compound, symmetry, case, theory, remark, result
lanthanum hafnium antimonide (La3HfSb5), P63/mcm, "neutral missing La atom (V(La)), 36-atom simulation cell", DFT-HSE06, -, density of states within about 0.4 eV of the Fermi level 0.341 states/eV per atom
Zr5Sb3Se, P63/mcm, "S atom occupying a Se lattice site (S(Se)), on 1 of 4 sublattice sites", rev-vdW-DF2, -, density of states within about 0.4 eV of the Fermi level 0.579 states/eV per atom
Ni6InSn, P-6m2, "Au substituting for Ni (site 2 of 2), 1 in 18", DFT-PBEsol, -, density of states within about 0.4 eV of the Fermi level 0.974 states/eV per atom
niobium iridium palladium silicide (Nb4IrPd3Si4), Pm, "neutral Pd on the Nb site (Pd(Nb)) (site 2 of 4), 24-atom simulation cell", DFT-r2SCAN, -, density of states within about 0.4 eV of the Fermi level 0.493 states/eV per atom
A15 Ta3Au, -, "Nb atom occupying a Ta lattice site (Nb(Ta)), on 1 of 24 sublattice sites", optB88-vdW, "doubtful: the average over energy may be far from the value at the Fermi level itself, and can even change the other way", density of states within about 0.4 eV of the Fermi level 1.119 states/eV per atom
Ta2V3Co intermetallic, R-3m, -, DFT-r2SCAN, -, density of states within about 0.4 eV of the Fermi level 1.034 states/eV per atom
Y5Zr3N8, R-3m, "Bi substituting for Zr, 1 in 6", DFT-r2SCAN, -, density of states within about 0.4 eV of the Fermi level 0.182 states/eV per atom
YCuAl, P-62m, "neutral Al vacancy, 27-atom cell", HSE03, -, density of states within about 0.4 eV of the Fermi level 0.487 states/eV per atom
Pd3Au2Cu3 intermetallic, Pmmm, -, DFT-PBEsol, -, density of states within about 0.4 eV of the Fermi level 0.548 states/eV per atom
hafnium platinum selenide (HfPt3Se8), P-3m1, -, r2SCAN+D3(BJ), -, density of states within about 0.4 eV of the Fermi level 0.142 states/eV per atom
strontium palladium rhodium germanide (SrPdRhGe2), I-4m2, -, DFT-r2SCAN, -, density of states within about 0.4 eV of the Fermi level 0.576 states/eV per atom
Fe11Si5, Pm-3m, -, DFT-HSE06, -, density of states within about 0.4 eV of the Fermi level 0.425 states/eV per atom; largest spin moment on one atom 2.944 μB
lithium uranium iron phosphide (LiUFe4P4), Cmmm, -, HISS, -, density of states within about 0.4 eV of the Fermi level 0.304 states/eV per atom
NbMo3Se6Te2, P3m1, "neutral native Se interstitial (Se(i)), 36-atom simulation cell", DFT-HSE06, -, density of states within about 0.4 eV of the Fermi level 0.199 states/eV per atom
Rh3Al4, R-3m, "neutral H interstitial, 28-atom cell", DFT-HSE06, -, density of states within about 0.4 eV of the Fermi level 0.320 states/eV per atom
SnGe2, Pmm2, -, DFT-HSE06, -, density of states within about 0.4 eV of the Fermi level 0.046 states/eV per atom
CaF2-type nickel disilicide, -, "Na atom occupying a Ni lattice site (Na(Ni)), on 1 of 8 sublattice sites", optB88-vdW, -, density of states within about 0.4 eV of the Fermi level 0.289 states/eV per atom
HfTiGa2 intermetallic, P4/mmm, "Sc atom occupying a Hf lattice site (Sc(Hf)), on 1 of 8 sublattice sites", DFT-PBEsol, -, density of states within about 0.4 eV of the Fermi level 0.701 states/eV per atom
Cu3AsSe4, I-42m, "Na atom occupying a Cu lattice site (Na(Cu)) (site 2 of 2), on 1 of 15 sublattice sites", DFT-r2SCAN, -, density of states within about 0.4 eV of the Fermi level 0.348 states/eV per atom
TiGa6 intermetallic, P63/mmc, "neutral Ga on the Ti site (Ga(Ti)), 28-atom simulation cell", DFT-HSE06, -, density of states within about 0.4 eV of the Fermi level 0.295 states/eV per atom
A15 Mo3Ge, -, "Fe atom occupying a Ge lattice site (Fe(Ge)), on 1 of 8 sublattice sites", DFT-PBEsol, -, density of states within about 0.4 eV of the Fermi level 0.566 states/eV per atom; spin polarisation near the Fermi level -11.40 %; largest spin moment on one atom 2.215 μB
ScZrTiAl, P4/nmm, -, OFR2, -, density of states within about 0.4 eV of the Fermi level 1.032 states/eV per atom
Sc2AuAl3 intermetallic, P63/mmc, -, DFT-r2SCAN, -, density of states within about 0.4 eV of the Fermi level 0.719 states/eV per atom
iron copper selenide (FeCu4Se4), I-42m, -, DFT-PBEsol, -, density of states within about 0.4 eV of the Fermi level 0.436 states/eV per atom; spin polarisation near the Fermi level 23.09 %; largest spin moment on one atom 2.974 μB